Relaxed structures from a DFT study of N on S's site at the S core of the 30° Shockley partial in ZnS (F-43m)

They can include metastable forms and reference structures, such as a clean host or a free molecule. Learned potentials proposed many of the starting structures, and made any amorphous part.

The defect in the dipole's cell (NS287Zn288, charge -1), relaxed in r2SCAN:
576
Lattice="20.4859 -18.6917 0.9476 19.2474 18.6917 -1.1336 0 0 15.2456" pbc="T T T"
Zn 12.667 9.672 -0.458
Zn 25.905 9.788 -0.525
S 12.694 12.036 -0.459
S 25.899 12.088 -0.486
S 21.557 5.837 -0.361
Zn 17.107 6.581 -0.361
Zn 23.734 6.648 -0.422
S 17.105 8.925 -0.397
S 23.718 8.963 -0.441
Zn 19.306 9.715 -0.393
S 19.324 12.049 -0.375
Zn 14.915 12.797 -0.388
Zn 21.534 12.856 -0.401
Zn 21.609 3.511 -0.275
S 21.57 15.18 -0.339
Zn 17.192 15.937 -0.302
S 24.025 -0.401 -0.072
Zn 19.6 0.389 -0.086
Zn 26.152 0.443 -0.104
S 10.838 -0.479 -0.025
Zn 12.928 0.317 -0.005
S 22.007 -3.501 0.094
Zn 17.55 -2.722 0.095
Zn 24.198 -2.742 0.117
S 15.385 -3.51 0.171
S 28.752 -3.445 0.221
Zn 28.739 -5.837 0.31
S 13.26 -6.64 0.358
Zn 10.986 -2.692 0.376
Zn 30.993 -2.78 0.54
Zn 8.844 -5.761 0.573
S 35.447 -3.544 0.626
S 8.802 -3.481 0.68
Zn 4.55 -2.688 0.752
S 31.18 -0.399 0.807
S 37.78 -0.411 0.758
Zn 35.617 0.384 0.802
S 4.659 -0.37 0.877
Zn 2.504 0.399 0.933
S 35.752 2.713 0.982
Zn 4.878 3.476 1.115
Zn 31.472 3.609 1.113
S 31.447 5.901 1.182
Zn 29.255 0.63 1.317
S 9.342 2.634 1.285
S 29.256 2.875 1.349
Zn 7.13 6.579 1.251
S 11.566 5.769 1.419
Zn 27.022 6.702 1.355
S 27.014 8.999 1.368
Zn 24.839 12.935 1.427
Zn 9.26 0.15 1.518
Zn 11.548 3.371 1.47
S 24.856 5.862 1.48
Zn 13.764 6.544 1.496
Zn 20.433 6.617 1.542
S 13.781 8.909 1.455
S 20.422 8.947 1.511
Zn 15.987 9.684 1.505
Zn 22.617 9.761 1.469
S 16.014 12.032 1.517
S 22.633 12.082 1.494
Zn 18.228 12.821 1.533
S 16.116 2.712 1.611
S 22.738 2.72 1.639
Zn 18.295 3.489 1.637
Zn 24.885 3.55 1.558
S 18.245 5.827 1.552
S 18.273 15.158 1.596
Zn 20.498 15.964 1.573
S 20.732 -0.397 1.834
S 27.326 -0.384 1.831
Zn 16.293 0.378 1.823
Zn 22.892 0.397 1.816
S 14.151 -0.406 1.891
S 23.106 -15.947 2.028
S 18.686 -3.503 2.007
S 25.358 -3.489 2.042
Zn 20.866 -2.729 1.988
Zn 18.72 -15.174 2.059
S 18.767 -12.841 2.128
S 25.385 -12.847 2.124
Zn 20.981 -12.056 2.104
S 20.989 -9.717 2.122
Zn 23.198 -8.951 2.13
S 16.555 -6.613 2.148
S 23.187 -6.602 2.094
Zn 18.741 -5.83 2.091
Zn 25.392 -5.848 2.131
Zn 27.566 -2.755 2.09
Zn 14.239 -2.72 2.071
Zn 14.413 -12.032 2.211
S 14.391 -9.727 2.248
S 27.625 -9.738 2.194
Zn 16.585 -8.93 2.166
S 29.852 -6.611 2.233
S 12.106 -3.558 2.247
Zn 29.84 -8.991 2.285
Zn 12.147 -5.838 2.269
Zn 9.967 -8.907 2.391
S 9.949 -6.613 2.441
Zn 32.078 -5.888 2.389
S 32.115 -3.52 2.448
Zn 34.359 -2.773 2.534
S 5.634 -3.455 2.636
Zn 7.809 -2.328 2.608
S 34.486 -0.422 2.696
Zn 6.088 0.299 2.715
Zn 32.358 0.43 2.736
Zn 38.905 0.393 2.669
S 1.336 -0.391 2.807
N 7.87 -0.392 2.768
Zn 34.703 3.527 2.897
S 5.984 2.709 3
S 32.485 2.738 3.002
Zn 8.222 3.469 3.13
Zn 30.35 6.692 3.102
S 8.227 5.839 3.175
S 28.144 5.93 3.249
Zn 28.118 3.646 3.267
Zn 10.453 6.544 3.31
S 10.461 8.925 3.258
Zn 25.905 9.787 3.281
S 25.898 12.088 3.32
S 12.76 2.679 3.414
S 14.911 5.807 3.415
S 21.557 5.837 3.449
Zn 23.734 6.648 3.388
S 17.105 8.925 3.414
S 23.718 8.964 3.369
Zn 12.672 9.676 3.353
Zn 19.306 9.716 3.417
S 12.696 12.04 3.352
S 19.324 12.05 3.435
Zn 14.917 12.799 3.423
Zn 21.533 12.859 3.403
S 26.009 2.748 3.469
Zn 14.942 3.454 3.497
Zn 21.61 3.511 3.536
Zn 17.106 6.582 3.45
S 21.568 15.183 3.471
Zn 17.192 15.938 3.506
S 19.441 2.718 3.556
S 10.872 -0.494 3.726
S 17.441 -0.396 3.741
S 24.025 -0.401 3.739
Zn 19.6 0.389 3.724
Zn 26.152 0.443 3.708
Zn 12.949 0.341 3.778
Zn 22.021 -15.176 3.934
S 22.007 -3.501 3.906
Zn 17.549 -2.722 3.904
Zn 24.198 -2.742 3.928
S 19.791 -15.962 3.957
S 22.069 -12.831 4.004
Zn 24.295 -12.071 4.024
Zn 17.687 -12.049 4.04
S 24.307 -9.715 4.039
Zn 19.884 -8.941 4.028
S 19.862 -6.608 4
S 26.527 -6.595 4.048
Zn 22.058 -5.841 3.993
S 15.385 -3.511 3.977
S 28.752 -3.444 4.033
S 15.481 -12.846 4.106
S 17.683 -9.723 4.067
Zn 26.523 -8.963 4.092
Zn 15.433 -5.823 4.055
Zn 28.739 -5.836 4.122
Zn 13.285 -8.94 4.162
S 13.261 -6.642 4.162
Zn 10.997 -2.699 4.183
S 11.078 -9.702 4.281
Zn 8.844 -5.779 4.348
S 8.808 -3.493 4.42
S 35.448 -3.543 4.437
Zn 30.993 -2.779 4.351
Zn 4.543 -2.676 4.535
Zn 8.77 0.184 4.45
S 4.654 -0.356 4.595
S 31.18 -0.399 4.619
S 37.78 -0.41 4.564
Zn 35.616 0.385 4.612
Zn 2.495 0.401 4.699
S 35.751 2.714 4.793
Zn 4.874 3.481 4.882
Zn 31.472 3.609 4.924
S 9.291 2.617 5.021
S 31.447 5.901 4.992
Zn 29.255 0.63 5.128
Zn 7.124 6.59 5.073
S 29.256 2.874 5.159
S 11.554 5.743 5.229
Zn 27.022 6.7 5.166
S 27.013 8.998 5.176
Zn 24.814 12.885 5.236
Zn 11.511 3.326 5.266
S 24.855 5.861 5.291
Zn 13.751 6.531 5.307
S 13.776 8.9 5.266
S 20.415 8.94 5.323
Zn 15.982 9.679 5.316
Zn 22.609 9.746 5.28
S 16.012 12.029 5.328
S 22.612 12.065 5.305
Zn 18.225 12.82 5.343
S 16.117 2.71 5.422
Zn 18.295 3.487 5.448
Zn 24.885 3.549 5.369
S 18.243 5.823 5.363
Zn 20.43 6.611 5.353
S 18.269 15.159 5.406
Zn 20.492 15.969 5.38
S 22.737 2.72 5.45
S 20.731 -0.398 5.645
S 27.326 -0.384 5.642
Zn 16.292 0.374 5.627
Zn 22.891 0.396 5.628
S 14.148 -0.405 5.688
S 23.103 -15.947 5.833
S 18.685 -3.502 5.818
Zn 20.865 -2.73 5.799
Zn 18.72 -15.174 5.868
S 18.766 -12.841 5.939
S 25.384 -12.844 5.929
Zn 20.98 -12.056 5.912
S 20.989 -9.716 5.933
Zn 23.198 -8.95 5.94
S 23.187 -6.602 5.905
Zn 18.74 -5.83 5.903
Zn 25.392 -5.848 5.943
S 25.358 -3.489 5.853
Zn 27.566 -2.755 5.901
Zn 14.242 -2.72 5.876
Zn 14.413 -12.032 6.022
S 27.623 -9.731 6.01
Zn 16.584 -8.93 5.977
S 16.553 -6.612 5.959
S 29.852 -6.609 6.045
S 14.39 -9.726 6.058
Zn 29.84 -8.989 6.097
Zn 12.147 -5.848 6.072
S 12.109 -3.566 6.051
Zn 9.967 -8.908 6.197
S 9.944 -6.612 6.237
Zn 32.078 -5.888 6.2
S 32.114 -3.52 6.26
Zn 34.359 -2.772 6.344
S 5.576 -3.501 6.443
Zn 7.798 -2.682 6.369
S 7.83 -0.38 6.515
S 34.486 -0.422 6.506
Zn 32.358 0.431 6.547
Zn 38.905 0.392 6.473
S 1.341 -0.385 6.6
Zn 5.694 0.38 6.554
Zn 34.703 3.528 6.708
S 5.926 2.733 6.818
S 32.484 2.74 6.813
Zn 8.202 3.412 6.895
Zn 30.349 6.69 6.912
S 8.218 5.801 6.981
Zn 28.118 3.644 7.078
S 28.143 5.928 7.06
Zn 10.442 6.53 7.112
S 10.456 8.914 7.067
Zn 25.903 9.773 7.094
S 25.895 12.075 7.131
S 12.754 2.667 7.218
S 14.907 5.803 7.225
Zn 23.733 6.643 7.2
S 17.101 8.922 7.225
S 23.714 8.958 7.181
Zn 12.667 9.671 7.163
Zn 19.301 9.711 7.229
S 12.693 12.035 7.163
S 19.315 12.045 7.247
Zn 14.914 12.797 7.233
Zn 21.523 12.85 7.217
S 26.009 2.747 7.28
Zn 14.936 3.45 7.302
Zn 21.609 3.508 7.347
S 21.555 5.834 7.261
Zn 17.103 6.578 7.261
S 21.55 15.176 7.282
Zn 17.188 15.938 7.317
S 19.44 2.716 7.367
S 10.937 -0.551 7.522
Zn 19.598 0.387 7.535
Zn 26.151 0.442 7.519
S 17.437 -0.396 7.551
S 24.024 -0.402 7.551
Zn 12.98 0.331 7.603
Zn 22.018 -15.174 7.738
S 22.006 -3.501 7.718
Zn 17.548 -2.722 7.715
Zn 24.197 -2.742 7.74
S 19.79 -15.962 7.767
S 22.067 -12.831 7.814
Zn 24.292 -12.071 7.83
S 24.306 -9.715 7.849
Zn 19.883 -8.941 7.84
S 19.861 -6.607 7.812
Zn 22.057 -5.841 7.804
S 15.381 -3.509 7.787
S 28.752 -3.444 7.845
S 15.48 -12.844 7.918
Zn 17.687 -12.048 7.852
S 17.682 -9.722 7.879
Zn 26.522 -8.96 7.908
S 26.526 -6.593 7.862
Zn 15.431 -5.823 7.866
Zn 28.739 -5.836 7.934
Zn 13.284 -8.942 7.972
S 13.257 -6.643 7.972
Zn 11.028 -2.732 8.015
S 11.077 -9.704 8.088
Zn 8.854 -5.828 8.17
S 35.445 -3.545 8.248
Zn 30.993 -2.779 8.163
S 8.834 -3.54 8.256
Zn 4.522 -2.705 8.36
S 31.182 -0.399 8.431
S 37.779 -0.41 8.371
Zn 35.615 0.384 8.421
S 4.578 -0.377 8.467
Zn 9.115 0.317 8.523
Zn 2.426 0.407 8.532
S 35.75 2.714 8.604
Zn 4.845 3.506 8.717
Zn 31.471 3.61 8.736
S 9.32 2.68 8.838
S 31.446 5.903 8.805
Zn 29.256 0.63 8.941
Zn 7.128 6.577 8.881
S 29.256 2.874 8.971
S 11.56 5.759 9.039
Zn 27.021 6.694 8.978
S 27.012 8.991 8.989
Zn 11.563 3.361 9.084
S 24.854 5.857 9.103
Zn 13.76 6.539 9.119
S 13.777 8.904 9.077
S 20.413 8.939 9.134
Zn 15.983 9.68 9.128
Zn 22.608 9.743 9.092
S 16.008 12.029 9.14
S 22.611 12.063 9.116
Zn 24.816 12.876 9.05
S 16.115 2.71 9.231
Zn 24.884 3.545 9.181
S 18.241 5.823 9.174
Zn 20.429 6.61 9.164
Zn 18.221 12.817 9.156
S 18.261 15.156 9.219
Zn 20.481 15.963 9.197
S 22.736 2.718 9.262
Zn 18.294 3.487 9.258
Zn 16.305 0.376 9.447
Zn 22.889 0.394 9.439
S 14.164 -0.407 9.517
S 20.727 -0.398 9.457
S 27.326 -0.384 9.454
S 23.085 -15.945 9.65
S 18.682 -3.502 9.63
Zn 20.863 -2.73 9.611
Zn 18.719 -15.173 9.678
S 25.377 -12.832 9.744
Zn 20.98 -12.056 9.724
S 20.989 -9.716 9.744
S 23.187 -6.603 9.717
Zn 18.737 -5.83 9.714
S 25.358 -3.49 9.666
Zn 27.566 -2.755 9.713
Zn 14.25 -2.722 9.694
S 18.766 -12.841 9.75
Zn 14.412 -12.03 9.834
S 27.624 -9.741 9.821
Zn 23.198 -8.951 9.752
Zn 16.582 -8.929 9.789
S 16.549 -6.611 9.771
Zn 25.391 -5.849 9.757
S 14.387 -9.724 9.872
Zn 29.839 -8.993 9.908
S 29.851 -6.613 9.856
Zn 12.153 -5.864 9.892
S 12.122 -3.583 9.884
Zn 9.969 -8.926 10.013
Zn 32.077 -5.889 10.012
S 9.951 -6.632 10.06
S 32.115 -3.521 10.071
Zn 34.359 -2.773 10.157
Zn 7.797 -2.683 10.183
S 5.579 -3.506 10.254
S 7.846 -0.383 10.334
S 34.49 -0.422 10.319
Zn 38.882 0.394 10.292
S 1.312 -0.391 10.43
Zn 5.717 0.395 10.376
Zn 32.361 0.43 10.359
Zn 34.704 3.527 10.52
S 5.933 2.742 10.626
S 32.485 2.739 10.625
Zn 8.208 3.417 10.743
Zn 30.349 6.692 10.728
S 8.223 5.801 10.796
Zn 28.118 3.645 10.89
S 28.143 5.929 10.873
Zn 10.446 6.534 10.93
S 10.456 8.916 10.88
Zn 25.902 9.77 10.906
S 25.895 12.071 10.944
S 12.76 2.67 11.036
S 14.909 5.804 11.037
Zn 23.732 6.641 11.011
S 17.101 8.922 11.037
S 23.714 8.956 10.992
Zn 12.668 9.672 10.976
Zn 19.302 9.711 11.041
S 12.694 12.036 10.975
Zn 14.914 12.797 11.047
Zn 21.523 12.849 11.03
S 26.009 2.747 11.092
Zn 14.943 3.451 11.117
S 21.555 5.833 11.072
Zn 17.104 6.579 11.073
S 19.315 12.045 11.058
S 21.55 15.174 11.092
Zn 17.19 15.938 11.134
S 19.439 2.716 11.178
Zn 21.608 3.508 11.159
Zn 26.151 0.442 11.33
S 10.925 -0.539 11.354
S 17.437 -0.396 11.373
S 24.024 -0.402 11.362
Zn 12.979 0.33 11.419
Zn 19.598 0.387 11.35
S 22.005 -3.501 11.528
Zn 17.55 -2.722 11.53
S 19.782 -15.962 11.58
Zn 22.008 -15.17 11.56
S 22.066 -12.828 11.628
S 19.861 -6.608 11.622
Zn 22.057 -5.842 11.615
S 15.383 -3.509 11.608
Zn 24.196 -2.742 11.551
S 15.48 -12.845 11.729
Zn 24.29 -12.066 11.652
Zn 17.687 -12.049 11.663
S 17.682 -9.723 11.689
S 24.306 -9.713 11.663
Zn 26.526 -8.969 11.721
Zn 19.884 -8.941 11.651
S 26.527 -6.599 11.673
Zn 15.431 -5.823 11.682
Zn 28.739 -5.838 11.745
S 28.752 -3.446 11.656
Zn 13.283 -8.941 11.79
S 13.257 -6.642 11.798
Zn 11.019 -2.731 11.823
S 11.075 -9.702 11.911
Zn 8.855 -5.833 11.986
Zn 30.993 -2.78 11.974
S 8.833 -3.548 12.065
S 35.446 -3.544 12.061
Zn 4.524 -2.706 12.176
S 31.181 -0.399 12.241
S 37.781 -0.411 12.198
Zn 35.617 0.383 12.239
S 4.574 -0.379 12.265
Zn 2.427 0.408 12.346
Zn 9.117 0.285 12.434
S 35.75 2.713 12.417
Zn 4.854 3.501 12.541
Zn 31.472 3.609 12.548
S 31.447 5.901 12.617
S 9.328 2.667 12.664
Zn 7.136 6.562 12.708
Zn 29.256 0.629 12.751
S 29.256 2.874 12.783
Zn 27.022 6.7 12.791
S 27.012 8.998 12.804
Zn 11.564 3.362 12.906
S 11.562 5.761 12.852
S 24.855 5.861 12.915
Zn 13.761 6.541 12.932
S 13.779 8.906 12.889
S 20.414 8.938 12.945
Zn 15.985 9.682 12.94
Zn 22.608 9.741 12.904
S 22.609 12.059 12.927
Zn 24.813 12.874 12.863
S 16.114 2.71 13.046
Zn 24.884 3.549 12.992
S 18.242 5.822 12.985
Zn 20.43 6.609 12.976
S 16.013 12.031 12.952
Zn 18.227 12.82 12.97
S 18.272 15.159 13.032
Zn 20.496 15.967 13.015
S 22.737 2.72 13.073
Zn 18.294 3.486 13.071
S 14.144 -0.403 13.343
S 20.731 -0.398 13.269
S 27.326 -0.384 13.265
Zn 16.29 0.376 13.265
Zn 22.891 0.396 13.251
S 18.685 -3.503 13.442
Zn 20.865 -2.73 13.422
S 23.09 -15.944 13.46
Zn 18.718 -15.174 13.496
Zn 20.98 -12.056 13.539
S 23.187 -6.602 13.528
Zn 18.74 -5.83 13.526
S 25.358 -3.49 13.475
Zn 27.566 -2.755 13.524
Zn 14.244 -2.718 13.51
S 18.766 -12.841 13.563
S 25.381 -12.835 13.558
Zn 14.413 -12.032 13.646
S 27.626 -9.75 13.635
S 20.988 -9.717 13.556
Zn 23.198 -8.951 13.566
Zn 16.584 -8.931 13.601
S 16.553 -6.612 13.583
Zn 25.391 -5.849 13.565
S 14.39 -9.726 13.684
Zn 29.838 -8.994 13.721
S 29.851 -6.614 13.668
Zn 12.142 -5.846 13.712
S 12.11 -3.561 13.703
Zn 9.966 -8.905 13.833
Zn 32.076 -5.89 13.824
S 9.941 -6.61 13.891
S 32.114 -3.522 13.883
Zn 34.358 -2.773 13.969
Zn 7.788 -2.683 13.997
S 5.571 -3.517 14.063
S 34.486 -0.423 14.132
Zn 38.909 0.391 14.113
S 7.828 -0.416 14.176
Zn 5.726 0.369 14.18
Zn 32.358 0.429 14.171
S 1.345 -0.387 14.262
Zn 34.703 3.527 14.333
S 5.942 2.727 14.437
S 32.485 2.738 14.436
Zn 30.35 6.693 14.538
Zn 8.228 3.351 14.599
S 8.229 5.769 14.616
Zn 28.118 3.646 14.701
S 28.144 5.93 14.684
Zn 10.44 6.53 14.744
S 10.456 8.914 14.691
S 14.912 5.806 14.848
S 12.757 2.672 14.853
S 26.009 2.748 14.903
Zn 14.938 3.451 14.93
S 19.44 2.718 14.99
S 17.439 -0.396 15.181
S 19.79 -15.963 15.393
Zn 22.019 -15.176 15.377
S 22.068 -12.832 15.441
S 19.862 -6.608 15.434
Zn 22.058 -5.841 15.427
S 15.481 -12.846 15.541
Zn 24.294 -12.073 15.468
Zn 17.687 -12.049 15.475
S 17.683 -9.723 15.501
S 24.306 -9.717 15.474
Zn 26.523 -8.964 15.527
Zn 19.884 -8.941 15.463
S 26.526 -6.596 15.482
Zn 15.433 -5.823 15.491
Zn 13.285 -8.939 15.599
S 11.078 -9.702 15.719
